First-principles data

* SrAcTi2O6 (Fm-3m): DFT (r2SCAN) ρ 6.82 g/cm^3, E_hull (compound itself excluded from the hull) -13 meV per atom, cohesive energy (E_coh) 6.70 eV/atom
* Li2AgSb (F-43m): r2SCAN+rVV10 ρ 5.67 g/cm^3, E_hull (compound itself excluded from the hull) 2 meV per atom, cohesive energy (E_coh) 2.79 eV/atom
* Sr4SnS5 (I4/m): r2SCAN+rVV10 ρ 3.91 g/cm^3, E_hull (compound itself excluded from the hull) 31 meV per atom, cohesive energy (E_coh) 4.73 eV/atom
* sodium tantalum oxide (R3c): r2SCAN+rVV10 ρ 7.14 g/cm^3, cohesive energy (E_coh) 6.54 eV/atom; vs measured: NaTaO3 (Pnma): density 7.127 g/cm³ (single crystal)
* GaGeSiAs (R3m): DFT (r2SCAN) ρ 4.62 g/cm^3, E_hull (compound itself excluded from the hull) 28 meV per atom, cohesive energy (E_coh) 3.76 eV/atom
* TiNbB2F2 (P3m1): r2SCAN+rVV10 ρ 5.25 g/cm^3, E_hull (compound itself excluded from the hull) 251 meV per atom, cohesive energy (E_coh) 6.24 eV/atom, density of states at the Fermi energy 0.26 per eV per atom
* Tl3InCl4 (R-3m): r2SCAN+rVV10 ρ 6.64 g/cm^3, E_hull (compound itself excluded from the hull) 25 meV per atom, cohesive energy (E_coh) 3.02 eV/atom
* Cs4SnSiP4 (C2): r2SCAN+rVV10 ρ 3.90 g/cm^3, E_hull (compound itself excluded from the hull) 17 meV per atom